| formula | symmetry | system | method | remark | change in relaxed work of separation per Pt atom (bulk-to-surface segregation energy, negative if embrittling) [eV] | relative change in relaxed cleavage energy compared with the pristine crystal [%] |
|---|---|---|---|---|---|---|
| Cu | Fm-3m, #225 | decohesion at a (111) layer of platinum atoms substituting for copper, 4.52 Pt atoms/nm² (1 per 4 primitive surface cells), charge-neutral supercell, cleaved between atomic layers 2.06 Å apart | PBEsol on rescaled r2SCAN geometries | the same calculation in r2SCAN missed its lab check | -0.06 | -1.4 |